First-principles data

At the DFT-r2SCAN level, S at the symmetric Σ9 (114)[1-10] tilt GB in W (bcc) (interstitial solute, N/A = 4.69 nm⁻²) (remark: the solute changed the boundary's structure) shows a closest S-W approach of 2.32 Å, a S solute Bader net charge of -1.27 e and an additional expansion perpendicular to the boundary plane vs. the clean boundary of 0.42 Å.